r²SCAN gives hexagonal Ga3Sc2N5 (P63mc, No. 186) a magnetic moment of 0.0 μB per atom.
r²SCAN predicts that Hf3Ta2InGaSi (P21/m) has a shear modulus of 89 GPa and a Young's modulus of 224 GPa.
r²SCAN+U gives trigonal WInFeO6 (P312, No. 149) (remark: with a gain too small to trust) a twist of the spin spiral of 492 ° per nm, a period of the spin spiral of 7 Å and an angle from collinear of the spiral's nearest spins that turn of 67 °.
r²SCAN gives LiY4Co3C4 (Fmmm) a magnetic moment of 0.0 μB per atom.
r²SCAN+rVV10 gives cubic PtSbTe (P213, No. 198) (no spin) a formation energy of -0.4 eV per atom.
r²SCAN predicts that monoclinic TaHfGa2N5 (Pc, No. 7) has a formation energy of -1.1 eV per atom.
r²SCAN predicts that tetragonal AlIr4Fe2Mg (P4mm, No. 99) has a density of 14.11 g/cm³, an energy above competing phases of 24 meV/atom, a cohesive energy of 5.86 eV/atom and a states at Fermi level of 0.28 per eV per atom.
r²SCAN+U predicts that trigonal Co2BaGeO6 (P-31m, No. 162) (no spin) has a calculated band gap of 3.4 eV.
r²SCAN+rVV10 predicts that CuIn3Te5 (P21) has a volume of 33 Å³ per atom.
r²SCAN+rVV10 predicts that triclinic AlIn2AsP2 (P1, No. 1) has a density of 4.46 g/cm³, an energy above competing phases of 20 meV/atom and a cohesive energy of 3.66 eV/atom.
r²SCAN predicts that rhombohedral IrSc2O5 (R-3m, No. 166) (remark: the magnetic order is undecided) has a largest atomic moment of 0.24 μB, a magnetisation of 0.06 T, a size of the spin polarisation at Fermi level of 29 % and a lead of parallel spins over the best other order of 0.0 meV per magnetic atom.
r²SCAN predicts that Th2PON (P3m1) has a calculated band gap of 1.6 eV.